compound  symmetry  case  method  remark  result
zinc-blende GaP  F-43m, cubic  Ni_Ga, minimum-energy configuration at every charge state  DFT-r2SCAN  not checked against measurements  minimum principal component of the elastic dipole tensor, charge state -2, Fermi level at the valence band maximum (positive for expansion) -7.5 eV; intermediate principal value of the force dipole tensor (elastic dipole, positive for dilation of the crystal) in the -2 charge state, E_F at the valence band top -2.7 eV; maximum eigenvalue of the elastic dipole tensor P_ij for q = -2 and E_F = E_VBM (positive = expansive) -2.7 eV
amorphous In-Zn oxide (In:Zn = 1:1)  -  O atom (neighbours In at 2.03 Å (which has 5 O), In at 2.12 Å (5 O), In at 2.20 Å (6 O); 2.98 Å from the defect) at interstitial H (charge -1; as H on metal; nearest metals In at 1.8 Å, Zn at 2.6 Å, In at 3.1 Å, Zn at 3.1 Å and Zn at 3.1 Å)  HSE06 ΔSCF on r2SCAN geometries  not checked against measurements; a learned potential made the glass; usually not the lowest form at this charge; without the cell's charged background, about 0.2 eV higher per unit of positive charge  O 1s core-level binding energy shift relative to the O average in the defect-free film -0.61 eV
hydrogen-terminated silicon (110) surface with a single hydrogen atom on every outermost silicon atom  -  ordered monolayer of the alkene C20H40 (Si-H* + R-CH=CH2 → Si-CH2CH2R*, R = octadecyl), 4.79 molecules/nm², 2 per cell  rev-vdW-DF2  this kind of calculation missed its lab check; such changes were mostly too negative  ΔΦ (vacuum level shift, no band bending) -0.72 eV
O diffusion along the coincidence interface of Ru(0001) with N-terminated WC-type TaN(0001)  -  16:13 surface unit cells, twist angle 13.9°, in-plane strain in TaN of 2.2% and 2.2%  RPBE  the same calculation in r2SCAN missed its lab check; an idealized interface  energy of substitutional O relative to the lowest-energy O configuration there 0.00 eV; relative energy of interstitial O, referenced to the most stable O state there 1.48 eV
(101)-oriented alpha-cristobalite SiO2 with 4.9 Q3 Si-OH surface sites per nm²  -  band of the bend of CH bonded to two C and O (mixed with the umbrella of CH3 bonded to C; 6 modes per cell) at the reacting site after the step O-H* + Hf(OiPr)4 → O-Hf(OiPr)3* + iPrOH, 1.6 nm² per periodic cell  r2SCAN+rVV10  not checked against measurements; the product may have lower forms  IR band intensity per simulation cell (electric field along the surface normal) 5.7 km/mol
C  Fd-3m  Fe on C's site, charge +1, 1 unpaired electron, no free-carrier scattering, 1e20 defects/cm³  r2SCAN + T-matrix and Boltzmann transport  this method missed its lab check on dopants that give free carriers; leaves out scattering by the defect's spin or reorientation  defect contribution to the mean phonon scattering rate at 4 THz 1.6 ns⁻¹; defect contribution to the mean phonon scattering rate at 6 THz 43 ns⁻¹; defect contribution to the mean phonon scattering rate at 8 THz 440 ns⁻¹; defect contribution to the mean phonon scattering rate at 12 THz 56 ns⁻¹; defect contribution to the mean phonon scattering rate at 16 THz 110 ns⁻¹; defect contribution to the mean phonon scattering rate at 24 THz 100 ns⁻¹
thermal ALD of Rh on Rh(111) using (EtCp)Rh(CO)2 followed by CH3CH(CH3)OH  -  doses: 10 Pa for 2 s then 100 Pa for 10 s, with 5 s purges  a mean-field microkinetic model on rev-vdW-DF2 (worse than guessing on published processes)  this model missed its lab check; the model has no sink for the precursor's carbon, so any that stays limits growth; no growth of Rh, with solid C favoured; that may be false, as this functional puts deposition too far uphill  net Rh loading per cycle at T = 200 °C 0.0052 atoms/nm²; net Rh loading per cycle at T = 300 °C 0.017 atoms/nm²
the aqueous cleavage of the Ga-N bond of Ga(OH)F(H2O)-NHGa(OH)2(H2O) (a cluster model of GaN) by F⁻  -  3 further explicit waters, etchant at 1 mol/L, a path on which the metal first binds the new group  r2SCAN-D4/SMD//B3LYP-D4  this method missed its lab check; the change with temperature is unreliable; the metal has fewer neighbors than in many solids, so may react far more easily than its film; the metal may hold too few waters; ωB97M-V's barriers on metals are below measured ones; forms with a further bridge, which can be much lower, were left out  log10 k (Eyring, per bond, k in s⁻¹, 80 °C, 1 M etchant) 5.2
bare wurtzite ZnO(10-10)  -  surface O atom (bonded to 3 Zn, and to In of the adsorbate; 0.1 Å above the adsorbate-free surface's top heavy atom; one of 2 alike) beside the adsorbed product of the step InMe3 → InMe2* + Me*, coverage 0.75 per nm²  HSE06 ΔSCF on r2SCAN+rVV10 geometries  its lab check passed, but had no case like this; the product may have lower forms  BE(O 1s) relative to E_vac of the surface prior to adsorption (single-line experimental calibration) 534.90 eV; binding energy offset of the oxygen 1s photoemission peak from the substrate's own peak -0.47 eV
Pca2_1 HfO2 (011) slab in vacuum (8 cation layers)  -  polarization along c, 1 OH⁻ adsorbed on the positive surface and 1 H⁺ on the negative surface per 37 Å² cell  LDA on r2SCAN+rVV10 geometries  not checked against measurements; the bare film is only metastable  E(products) − E(reactants) per pair of charges put on the faces when the bare slab takes up H2O -3.119 eV
wurtzite AlN  P63mc, hexagonal  V_Al-Zr_Al associate, charge -1, spin 1/2, about C1 symmetry, nucleus: Zr with 5 N at 1.93 to 2.52 Å, part of the defect, 4.27 Å from the atom with the most spin  PBEsol on HSE06 geometries  the sign means little, as η is near 1  C_Q(⁹¹Zr) -41.0 MHz
product complex for the gas-phase ligand-exchange reaction TaH3I2 + AlH3 → TaH4I + AlH2I  -  S = 0  ωB97X-D3(BJ)  -  entropy difference ΔS vs. free reactants (298 K, 1 bar) -165.2 J/(mol K); Ta–Al distance for the extra bond between the two reactants 2.64 angstrom; Mayer bond order of the additional Ta–Al bond between the two reactants 0.47; Ta–H distance for the extra bond between the two reactants 1.98 angstrom; Mayer bond order of the additional Ta–H bond between the two reactants 0.37; H–Al distance for the extra bond between the two reactants 1.68 angstrom